Calculated properties

formula  symmetry  case  theory  remark  result
Pd2Cr3  No. 139  (110) slab, slab thickness = 3.9 Å  LDA  -  density of states within about 0.2 eV of the Fermi energy 1.185 states/eV per atom
SrGeN2  No. 14  (001) slab, slab thickness = 7.9 Å  HSE06  -  theoretical Eg (direct) 2.397 eV
HgTi  No. 123  (101) slab, slab thickness = 14.4 Å  r2SCAN  doubtful  magnetization M 0.6 μ_B/atom
VCo  -  thin (110)-oriented layer, around 10 Å in thickness  r2SCAN  -  density of states within about 0.2 eV of the Fermi energy 0.907 states/eV per atom; degree of spin polarisation around EF 55.93 %; largest atomic spin magnetic moment 1.470 μ_B
Zn2MgSrF8  No. 65  (010) slab, slab thickness = 3.5 Å  vdW-DF  -  theoretical Eg (direct) 3.740 eV
Ca2CdI6  P-31m  -  MACE-MPA-0+D3(BJ) (machine-learned potential)  -  lowest zone-center optical phonon frequency (negative if imaginary) 34.24 cm^-1
AuV5  No. 65  -  HSE06  doubtful: it includes the strain energy of another functional's geometry  formation energy per atom -0.1 eV/atom
Ga2AuPd5Sr2  No. 99  -  LDA  doubtful: it includes the strain energy of another functional's geometry  E_mix (ref. SrAu3Ga and SrPd3Ga, both P4/nmm) -20.43 meV per atom
Al3Ga3As4Sb2  No. 156  neutral gallium-on-aluminum antisite defect (site 3 of 3), 48-atom simulation cell, with respect to the elemental phases  PBEsol  -  defect formation energy 0.0 eV
Ti2WAl9  Fmmm  -  EAM (force field)  doubtful: it relaxed to a cell whose proportions differ from the given one's by over 8%  G_VRH 25.76 GPa; VRH Young's modulus 69.49 GPa; maximum phonon frequency at Γ (simulation cell) 298.7 cm^-1; E_mix (ref. TiAl3 and WAl3, both I4/mmm) -16.08 meV per atom; isotropic Poisson ratio (VRH) 0.349; polycrystalline P-wave velocity 5.081 km s⁻¹
SnCdCu2Te4  No. 121  molybdenum substitutional on cadmium, site fraction 1/4  N12  doubtful: it includes the strain energy of another functional's geometry  substitution energy 2.5 eV
CrInS3  -  phosphorus substitutional on sulfur (next to 1 Cr and 2 In) in a sheet, site fraction 1/12  HSE06  -  theoretical widest band gap in the vicinity of the Fermi level 0.728 eV; total spin magnetic moment of the cell 11 μ_B; largest atomic spin magnetic moment 3.103 μ_B
Al3GaAs4  No. 156  zinc substitutional on aluminum (site 2 of 3), site fraction 1/12  r2SCAN  -  substitution energy 1.3 eV
PdNi2Zn3  -  (110) film, about 8 Å thick, with Cu for the outermost Ni  LDA  -  work function 4.7 eV
Ga3InAg4La2  No. 115  -  r2SCAN  -  density of states within about 0.4 eV of the Fermi energy 0.546 states/eV per atom
ZnRuSc4  No. 123  -  PBEsol  without LO-TO splitting  highest-frequency Γ mode without LO–TO splitting 288 cm^-1
BaIrRhCu  R3m  -  PBEsol  -  magnetization M 0.2 μ_B/atom
AlIrLu  No. 189  tin substitutional on aluminum, Sn doping level: 16.7%  PBEsol  -  density of states within about 0.4 eV of the Fermi energy 0.595 states/eV per atom
In2AgSc3  No. 164  -  BEEF-vdW  -  density of states within about 0.4 eV of the Fermi energy 0.864 states/eV per atom
ScYN2  No. 10  carbon substitutional on nitrogen (site 2 of 4), site fraction 1/12  N12  doubtful: it includes the strain energy of another functional's geometry  substitution energy 3.7 eV
CdZnGeO4  Cm  N substituting for O (site 4 of 8), 12.5% N  PBEsol0  -  theoretical widest band gap in the vicinity of the Fermi level 1.997 eV; theoretical E_gap (HOMO-LUMO) 1.997 eV; total spin magnetic moment of the cell 1 μ_B; largest atomic spin magnetic moment 0.620 μ_B
AlZrSc  No. 107  hafnium substitutional on zirconium, site fraction 1/9  r2SCAN  -  substitution energy 0.1 eV
V12AuSi3  Pmmm  -  r2SCAN  -  a 4.722 Å; b lattice parameter 4.732 Å; c-axis lattice parameter 9.412 Å
ZnHgTe2  No. 31  (100) slab, slab thickness = 8.9 Å  LDA  -  ionization potential 5.3 eV